{"formula": "Sc2AlN3", "sg": "I-4m2", "xc": "GW (G0W0@PBE)", "theoretical min. direct gap [eV]": 3.505}